Formula	Space group	System	Method	Remark	Result
δ′-Ti2N	-	ε_biax = -2% in the (100) plane	PBEsol	-	electronic density of states near the Fermi level (within about 0.2 eV) 0.441 states/eV per atom; elastic strain energy 13.01 meV per atom; mean in-plane stress (negative in compression) -8.371 GPa
AgCuAl	R3m	-	PBE	doubtful	electronic density of states near the Fermi level (within about 0.2 eV) 0.281 states/eV per atom
TaMoN2	P3m1	-1% uniaxial strain along [0001]	r2SCAN	-	electronic density of states near the Fermi level (within about 0.2 eV) 0.308 states/eV per atom
PdTaNbSe6	Cm	ε_biax = -1.5% in the (001) plane	LDA	-	electronic density of states near the Fermi level (within about 0.2 eV) 0.186 states/eV per atom
MnCoNi6	P4/mmm	(001) in-plane biaxial strain of +4.5%, no out-of-plane cell relaxation	PBE	-	electronic density of states near the Fermi level (within about 0.2 eV) 1.218 states/eV per atom; spin polarisation near the Fermi level -69.09 %; largest local magnetic moment (spin contribution) 3.510 Bohr magnetons; elastic strain energy 51.27 meV per atom; mean in-plane stress (negative in compression) 14.55 GPa
CuIn2	P-3m1	at p = 4 GPa	PBE+SOC	-	electronic density of states near the Fermi level (within about 0.2 eV) 0.309 states/eV per atom; mean Fermi velocity ⟨vF⟩ 11.29 10⁵ m/s
Ti3NbSi2Pb2	Pmmm	at p = 16 GPa	r2SCAN	-	electronic density of states near the Fermi level (within about 0.2 eV) 0.572 states/eV per atom
ordered Au2Sb0.5As0.5	P4mm	same cell size and shape as Cu4SbAs	PBE	-	electronic density of states near the Fermi level (within about 0.2 eV) 0.311 states/eV per atom
BiSbTe3	Immm	-	LDA	-	electronic density of states near the Fermi level (within about 0.2 eV) 0.621 states/eV per atom
Re3SnC	Pm-3m	-	optB86b-vdW	-	electronic density of states near the Fermi level (within about 0.2 eV) 1.064 states/eV per atom
MoNi4	I4/m	-	PBE	-	electronic density of states near the Fermi level (within about 0.2 eV) 1.026 states/eV per atom
MnFePd3Ni3	Pmmm	-	PBEsol	-	electronic density of states near the Fermi level (within about 0.2 eV) 0.679 states/eV per atom; spin polarisation near the Fermi level -38.04 %; largest local magnetic moment (spin contribution) 3.634 Bohr magnetons
PtNiSi2	Pmn21	ε_biax = -0.8% in the (100) plane	revPBE	-	electronic density of states near the Fermi level (within about 0.2 eV) 0.283 states/eV per atom
MoN	P63/mmc	ε_biax = +2% in the (0001) plane	PW91	-	electronic density of states near the Fermi level (within about 0.2 eV) 0.390 states/eV per atom
1T-TaSe2	P-3m1	-2% biaxial strain in the (0001) plane	r2SCAN+rVV10	-	electronic density of states near the Fermi level (within about 0.2 eV) 0.462 states/eV per atom; mean Fermi velocity ⟨vF⟩ 5.784 10⁵ m/s; elastic strain energy 9.895 meV per atom; mean in-plane stress (negative in compression) -3.618 GPa
HfTi3Si4	Pm	+1.5% biaxial strain in the (001) plane	r2SCAN	-	electronic density of states near the Fermi level (within about 0.2 eV) 0.277 states/eV per atom; elastic strain energy 5.854 meV per atom; mean in-plane stress (negative in compression) 4.270 GPa
Pd2Au	Cmcm	-	optB88-vdW	-	electronic density of states near the Fermi level (within about 0.2 eV) 1.239 states/eV per atom
LiHg2Al2	P4/nmm	-	PBEsol	-	electronic density of states near the Fermi level (within about 0.2 eV) 0.416 states/eV per atom
TaAl	P4/mmm	-	PBEsol	doubtful	electronic density of states near the Fermi level (within about 0.2 eV) 0.344 states/eV per atom
Mn6RuPtC2	P4/mmm	-	PBE	doubtful	electronic density of states near the Fermi level (within about 0.2 eV) 0.647 states/eV per atom; spin polarisation near the Fermi level 6.06 %; largest local magnetic moment (spin contribution) 2.962 Bohr magnetons
ThCr2Si2-type BaRu2As2	-	ε_biax = -1.5% in the (001) plane	PBE	-	electronic density of states near the Fermi level (within about 0.2 eV) 0.413 states/eV per atom; elastic strain energy 5.037 meV per atom; mean in-plane stress (negative in compression) -2.357 GPa
InGaSe3	R-3	-	PBE	doubtful	electronic density of states near the Fermi level (within about 0.2 eV) 0.033 states/eV per atom
NaNiO2	P21/c	ε_biax = +3% in the (001) plane	PBEsol	doubtful	electronic density of states near the Fermi level (within about 0.2 eV) 0.166 states/eV per atom; spin polarisation near the Fermi level 89.62 %
MnSi2	Fm-3m	-	PBE	-	electronic density of states near the Fermi level (within about 0.2 eV) 0.684 states/eV per atom; mean Fermi velocity ⟨vF⟩ 4.686 10⁵ m/s; spin polarisation near the Fermi level -32.25 %; largest local magnetic moment (spin contribution) 1.563 Bohr magnetons; relative energy vs. the I4/mcm polymorph 177.5 meV per atom
L10 NiZn	P4/mmm	+1% uniaxial strain along [110]	optB88-vdW	-	electronic density of states near the Fermi level (within about 0.2 eV) 0.305 states/eV per atom; elastic strain energy 0.450 meV per atom; stress along the uniaxial loading direction (positive for tension) 1.084 GPa
KInOSe	Pmm2	-2.4% [100] uniaxial strain	PBEsol	-	electronic density of states near the Fermi level (within about 0.2 eV) 0.171 states/eV per atom; mean Fermi velocity ⟨vF⟩ 3.369 10⁵ m/s; elastic strain energy 3.789 meV per atom; stress along the uniaxial loading direction (positive for tension) -1.857 GPa
MoRe	Cmm2	at p = 9 GPa	PBE	-	electronic density of states near the Fermi level (within about 0.2 eV) 0.895 states/eV per atom
Li2Zn	R3m	same cell size and shape as Li2Ag	PW91	-	electronic density of states near the Fermi level (within about 0.2 eV) 0.414 states/eV per atom; mean Fermi velocity ⟨vF⟩ 7.775 10⁵ m/s
CrFeCl4	Cm	ε_biax = +1.2% in the (001) plane	LDA	-	electronic density of states near the Fermi level (within about 0.2 eV) 0.724 states/eV per atom; spin polarisation near the Fermi level -19.72 %; largest local magnetic moment (spin contribution) 3.696 Bohr magnetons; elastic strain energy 1.751 meV per atom; mean in-plane stress (negative in compression) 1.145 GPa
NbMoO5	Amm2	-	PBEsol	-	electronic density of states near the Fermi level (within about 0.2 eV) 0.289 states/eV per atom; spin polarisation near the Fermi level 14.54 %; largest local magnetic moment (spin contribution) 0.458 Bohr magnetons
Ge5Sn	I-4m2	-	TPSS	doubtful	electronic density of states near the Fermi level (within about 0.2 eV) 0.037 states/eV per atom
Ta2Te	P-3m1	-	LDA	-	electronic density of states near the Fermi level (within about 0.2 eV) 0.829 states/eV per atom